| formula | space group | system | functional | remark | surface formation energy [J/m²] |
|---|---|---|---|---|---|
| BaAs₃ | P2₁/c | (010) slab, 11.7 Å thin film | HSE06 | doubtful: it includes the strain energy of another functional's geometry | 0.47 |
| Cd₄HgSe₅ | I4̄m2 | (100) slab, 6.5 Å thin film | LDA | doubtful: it includes the strain energy of another functional's geometry | 0.49 |
| Nb4GeSe8 | F-43m | (001) surface, 15.6 Å film | PBEsol | - | 0.37 |
| La₃Pd₂CuAl₃ | P6̄2m | (101̄0) slab, 6.3 Å thin film | PBEsol | - | 1.21 |
| matlockite-type BaFCl | - | (100) slab, 10.9 Å thin film | SevenNet-l3i5 (machine-learned potential) | - | 0.37 |
| InGaBi₂ | I4̄2d | (110) slab, 9.2 Å thin film | r²SCAN+rVV10 | doubtful: it includes the strain energy of another functional's geometry | 0.46 |
| Sc3Pd2Al3Si | P-62m | (10-10) surface, 12.2 Å film | WC | doubtful: it includes the strain energy of another functional's geometry | 1.74 |
| YScN2 | R-3m | (10-10) surface, 3.8 Å film | r²SCAN | - | 2.00 |
| YTlGeBr₆ | P312 | (112̄0) slab, 3.6 Å thin film | PET-OMat-S (machine-learned potential) | doubtful: the cell's symmetry or starting geometry may have kept it from a lower structure | 0.13 |
| YInO3 | Pnma | (001) surface, 8.2 Å film | r²SCAN | - | 1.45 |
| Li4CuNCl2 | Immm | (100) surface, 3.6 Å film | MACE-MPA-0+D3(BJ) (machine-learned potential) | - | 1.00 |
| Pd₅Cu₄ | I4/mmm | (101) slab, 10.1 Å thin film | HSE06 | doubtful: it includes the strain energy of another functional's geometry | 1.53 |